First-principles data

With r2SCAN+rVV10, we obtain for Ba3CaSe4 (P4/mmm) an effective mass of holes in the a–b plane of 0.82 mₑ and a hole effective mass along the c axis of 0.85 mₑ. With r2SCAN+rVV10 shifted to the HSE06 gap, we obtain for Sr4AsSe2Cl (I4/mmm) a calculated energy difference ΔE (absorption onset minus band gap) of 0.07 eV, a direct absorption edge (α = 10 μm⁻¹) of 2.85 eV, a direct optical absorption coefficient α at λ = 589 nm of 2.0 per μm and an ideal solar cell efficiency for a 0.5 μm thick absorber with direct absorption only of 22.2 %. Calculations on SrCo<sub>3</sub>Si<sub>7</sub> (#167) with r2SCAN yield a Drude plasma frequency of 2.49 eV, a root-mean-square Fermi velocity of 3.67 ×10⁵ m/s, a product of resistivity and mean free path of 30.3 ×10⁻¹⁶ Ω m², a min. plasma freq. of 1.90 eV, a highest plasma frequency ω<sub>p</sub> in any direction of 2.74 eV and a best-axis ρλ of 25.1 ×10⁻¹⁶ Ω m². Calculations on Na<sub>3</sub>TaSeS<sub>3</sub> (#160) with r2SCAN+rVV10 shifted to the HSE06 gap yield a direct absorption edge (α = 1 μm⁻¹) of 4.16 eV, a calculated energy difference ΔE (absorption onset minus band gap) of 0.10 eV, a direct absorption edge (α = 10 μm⁻¹) of 4.17 eV, a direct optical absorption coefficient α at λ = 589 nm of 0.00 per μm and an ideal solar cell efficiency for a 0.5 μm thick absorber with direct absorption only of 0.0 %. Calculations on Tl<sub>3</sub>Bi(AsO<sub>4</sub>)<sub>2</sub> (#164) with r2SCAN yield an effective mass of electrons of 0.54 mₑ. With r2SCAN, we obtain for SrPdGa2Si (Imm2) a shortest Pd–Si bond length of 2.50 Å, a shortest Ga–Si bond length of 2.52 Å and a shortest Sr–Ga bond length of 3.25 Å. Calculations on C<sub>4</sub>H<sub>12</sub>BrP (#186) with r2SCAN with spin–orbit coupling yield a VB spin splitting of 20 meV and a magnitude of the conduction-band spin splitting of 0.00 meV. With r2SCAN, we obtain for MgIrPtZn (#216) an ε″ (interband, 0.5 eV) of 18, an ε″ (interband, 0.75 eV) of 20, an ε″ (interband, 1 eV) of 21, an ε″ (interband, 1.25 eV) of 23, an ε″ (interband, 1.5 eV) of 24 and an ε″ (interband, 2 eV) of 18. With r2SCAN, we obtain for MgPt<sub>12</sub>In<sub>3</sub> (#123) an elastic tensor component C<sub>11</sub> of 285 GPa, an elastic tensor component C<sub>12</sub> of 183 GPa, an elastic tensor component C<sub>13</sub> of 182 GPa, an elastic tensor component C<sub>33</sub> of 283 GPa, an elastic tensor component C<sub>44</sub> of 89.7 GPa and an elastic tensor component C<sub>66</sub> of 92.7 GPa. With r2SCAN, we obtain for VAgAu<sub>4</sub> (#47) a V 3d electron count per atom (filled states) of 3.8, an occupied V 3d band centre relative to E<sub>F</sub> of -1.55 eV, an Ag 4d electron count per atom (filled states) of 9.9, an occupied Ag 4d band centre relative to E<sub>F</sub> of -4.56 eV, an Au 5d electron count per atom (filled states) of 9.7 and an occupied Au 5d band centre relative to E<sub>F</sub> of -4.60 eV. Calculations on C<sub>12</sub>H<sub>13</sub>Cl<sub>3</sub>O (#4) with r2SCAN+rVV10 yield an electron effective mass m<sub>n</sub>* (density of states) of 6.4 mₑ, an effective DOS N<sub>c</sub> (T = 300 K) of 4e+20 per cm³, an energy of the next conduction band above the lowest one of 0.00 eV, a valence-band hole effective mass of 33 mₑ, a m*<sub>DOS</sub>,h of 13 mₑ and a 300 K effective density of valence-band states N<sub>V</sub> of 1.2e+21 per cm³. With HSE06, we obtain for GeSbSe (#52) a calculated band-gap energy of 1.71 eV.